{"compound": "gaseous ReOF4", "system": "name: tetrafluorooxorhenium", "method": "ωB97M-V//ωB97X-D3(BJ)", "Re 5d contribution to the hole orbital after ionisation without geometry relaxation [%]": 63, "F 2p contribution to the hole orbital after ionisation without geometry relaxation [%]": 33, "root-mean-square radius of the orbital emptied on vertical ionisation [Å]": 1.3}
{"compound": "gaseous ReO2(NMe2)", "system": "name: (dimethylamido)dioxorhenium", "method": "ωB97M-V//ωB97X-D3(BJ)", "Re 5d contribution to the hole orbital after ionisation without geometry relaxation [%]": 64, "Re 6s contribution to the hole orbital after ionisation without geometry relaxation [%]": 28, "O 2p contribution to the hole orbital after ionisation without geometry relaxation [%]": 7, "root-mean-square radius of the orbital emptied on vertical ionisation [Å]": 1.4}